We ran HSE06 ΔSCF on r2SCAN+rVV10 geometries on a Zr atom (in Cl3Zr; bonded to 3 Cl, and to 3 O of the surface) of reacted ZrCl4 (split into Cl3Zr (on In and O) and Cl (on In)) on bare (111) surface of cubic bixbyite In<sub>2</sub>O<sub>3</sub> (coverage 0.56 per nm²) (remark: not checked against measurements; other products may be lower; less sure for a transition metal in a compound) and found that its Zr 3d5/2 binding energy shift relative to Zr bonded to 4 Cl in gas-phase ZrCl<sub>4</sub> is -1.91 eV.